Calculated properties

formula	case	theory	remark	energy relative to the separated atoms at R = 0.35 Å [eV]	energy relative to the separated atoms at R = 0.4 Å [eV]	energy relative to the separated atoms at R = 0.45 Å [eV]	energy relative to the separated atoms at R = 0.5 Å [eV]	energy relative to the separated atoms at R = 0.6 Å [eV]	energy relative to the separated atoms at R = 0.7 Å [eV]
single gas-phase pair of neutral Ge and Hg atoms	ΔE = E$_{pair}$ − ΣE_atom, lowest electronic state identified	scalar-relativistic ωB97M-V	not checked against measurements	8835.4	6073.9	4293.6	3071.4	1615.4	911.3